substrate-free HfO<sub>2</sub> film with a thickness of 8 cation layers, cut parallel to the (011) plane of the polar Pca21 crystal, polar axis c, 1×2 cell, with 3 × (OH⁻ added on the positive face and H⁺ added on the negative face) per 74 Å² cell by r2SCAN+rVV10 (remark: not checked against measurements; it may have no barrier to the lower form; sensitive to the arrangement of H; only metastable; the k-mesh can miss a band edge) → electron affinity from the bulk CBM at the positive polar surface 3.16 eV, electron affinity from the bulk CBM at the negative polar surface 0.93 eV
a free-standing (110) film of 8 cation layers cut from polar orthorhombic (Pca21) Hf0.5Zr0.5O2, polar axis c, Hf and Zr in alternate planes, in-plane lattice relaxed, with areas as cut, bare by HSE06 on r2SCAN+rVV10 geometries (remark: not checked against measurements; the k-mesh can miss a band edge) → electron affinity measured from the bulk E<sub>C</sub> to the mean of the two surface vacuum levels 1.19 eV
free-standing (111) slab of cubic (Fm-3m) ZrO<sub>2</sub> with 4 cation layers, bare, held to its symmetry by r2SCAN+rVV10 (remark: not checked against measurements; keeps its phase only while its symmetry is held; the k-mesh can miss a band edge) → electron affinity measured from the bulk E<sub>C</sub> to the mean of the two surface vacuum levels 3.28 eV